compound; space group; theory; formation energy from the elements [eV atom⁻¹]; measured
CsBa4Pt4Au; #8; GGA-PBE; -0.66; -
YBiO3; R-3; r²SCAN+D4; -2.53; -
scheelite-type CaZnF4; -; GGA-PBEsol; -3.12; -
KHf2Se4; P2/m; GGA-PBE; -1.37; -
AlTe2; #12; optB88-vdW; -0.29; -
ScRu3Pd3P4; #174; r²SCAN; -0.72; -
Ca5Au3; #140; GGA-PBE; -0.69; -
TlSn2I5; I4/mcm; r²SCAN+rVV10; -0.58; -
2H-MoS2; P63/mmc; r²SCAN+D4; -0.99; formation enthalpy = -276.1 kJ/mol (molybdenite, C7, 298.15 K)
MgGa2S4; I-4; r²SCAN; -1.08; -
LiMg2TcH6; #148; r²SCAN; -0.35; -
HfZrTe2O8; #30; r²SCAN+D4; -2.42; -
ZrTa3C4; Cmmm; r²SCAN; -0.79; -
CsCl-type LaCd; Pm-3m; GGA-PBE; -0.33; -
V12B16H; Cmm2; r²SCAN; -0.82; -
α-NaCoO2; -; r²SCAN; -1.58; -
Cd2GeO4; #33; r²SCAN; -1.54; -
LaAl11SiO17N2; #36; r²SCAN; -3.11; -
TlPO3; #14; r²SCAN; -1.99; -
LiPtInPb; #216; r²SCAN+rVV10; -0.36; -
ZnO; F-43m; HSE06; -1.53; ZnO (hexagonal, P63mc): formation enthalpy = -350.5 kJ/mol, or -1.816 eV/atom (298 K)
YPaO4; #123; r²SCAN; -4.02; -
NaAlSi; #129; r²SCAN; -0.15; -
LuCoNi; #74; r²SCAN; -0.31; -